First-principles data

Task: estimate the ωB97M-V//ωB97X-D3(BJ) result for gaseous IrCp(N2)⁻ (anion of: (cyclopentadienyl)(dinitrogen)iridium).
Answer: ground-state spin multiplicity 2

Task: estimate the r2SCAN+rVV10 result for the reaction Hf* + 4 Hhfac(g) → Hf vacancy holding 4 H + Hf(hfac)4(g) at a top Hf atom (originally bonded to 5 O) on uncovered amorphous HfO₂ surface (1.19 nm² slab cell) (remark: this method missed its lab check on which materials etch; one patch of a glass that a learned potential made).
Answer: overall reaction energy per atom removed -4.68 eV

Task: estimate the r2SCAN+rVV10 result for regular Al-O bond near the a-Al₂O₃/a-InGaZnO₄ interface (0.3 Å into the amorphous InGaZnO4 from interface 1, total charge 0, reaction: among the atoms of Al-O + HF, a step that breaks In-O, In-O, In-O, In-O, In-O, O-Al and O-H and forms In-F, In-O, In-O, In-O, In-O, O-Al and O-H) (remark: one path at one site in one model; may include a change elsewhere in the stack; not checked against measurements).
Answer: energy of the initial state relative to the neutral site alone and HF in the gas -1.08 eV and energy of the final state relative to the neutral site alone and HF in the gas -0.85 eV

Task: estimate the harmonic free energies on RPBE//rev-vdW-DF2 result for an adlayer of atomic F on Hf/N-terminated HfN(100) (1.03 nm² cell) (remark: not checked against measurements; rough, and ignores reactions; a lower bound, as no denser layer was counted).
Answer: equilibrium coverage (200 °C, under 10 Pa of F2) 19.5 per nm², equilibrium coverage (300 °C, under 10 Pa of F2) 19.5 per nm² and equilibrium coverage (400 °C, under 10 Pa of F2) 19.5 per nm²

Q: What does PBEsol give for the band of the twist of CH2 bonded to C and N (mixed with the rock of CH3 bonded to C; 3 modes per cell) at the reacting site before the step O-H* + O-Hf(NEtMe)3* → (O)2Hf(NEtMe)2* + HNEtMe (earlier: Hf(NEtMe)4 binds at O-H and loses NEtMe as HNEtMe) on amorphous SiO2 with 4.1 OH per nm² (1.5 nm² cell) (remark: not checked against measurements; one small patch, and a learned potential made the glass)?
A: The infrared intensity (per cell, field normal to the surface) is 1.4 km/mol.

Q: What does ωB97M-V/SMD//B3LYP-D4 give for the aqueous cleavage of the Al-O bond of Al(OH)2(H2O)-OSi(OH)3 (a cluster model of a silicate of Al) by water (helped by NH3) (extra explicit H2O: 3, etchant: 1 mol/L, reaction type: hydrolysis) (remark: this method missed its lab check; the metal has fewer neighbors than in many solids, so may react far more easily than its film; the metal may hold too few waters; ωB97M-V's barriers on metals are below measured ones; forms with a further bridge, which can be much lower, were left out)?
A: The gas-phase electronic part of the Gibbs energy barrier at 25 °C is 95.5 kJ/mol, the continuum solvation part of the Gibbs energy barrier at 25 °C is -16.5 kJ/mol, the zero-point part of the Gibbs energy barrier at 25 °C is -1.7 kJ/mol, the thermal enthalpy part of the Gibbs energy barrier at 25 °C is -4.6 kJ/mol and the entropic (-TΔS) part of the Gibbs energy barrier at 25 °C is 9.3 kJ/mol.

Task: estimate the r2SCAN result for V_O–N complex near the a-HfO₂/a-In₂O₃ interface (1.0 Å from interface 1 on the amorphous HfO₂ side) (remark: one site in one model; a lower structure may be missing; includes a wider rearrangement of the stack; not checked against measurements).
Answer: binding energy (positive if bound) relative to a free N atom (charge +2 before and after) 2.63 eV, binding energy (positive if bound) relative to a free N atom (Fermi level at the VBM of amorphous In2O3) 4.65 eV and binding energy (positive if bound) relative to a free N atom (Fermi level at mid-gap of amorphous In2O3) 3.52 eV

Task: estimate the transition-state theory on PBE0-D3(BJ) on r2SCAN+rVV10 geometries result for one NH3 molecule in amorphous SiBCN with 8% H (modelled as Si28B24N54C8H10) (remark: not checked against measurements; the glass is a bond-switching model; for the intact gas, which may also react with the glass; uncertain by an order of magnitude or more; a real film may be far more permeable; in some cells the gas only turns or shifts at the saddle, or the barrier is only a lower bound for its path, or a lower path may be missing, or counted from a lower form of the glass).
Answer: log10 of the permeability in mol/(m s Pa) (dilute gas, 200 °C, median over 5 cells) -22.0 and log10 of the permeability in mol/(m s Pa) (dilute gas, 400 °C, median over 5 cells) -20.1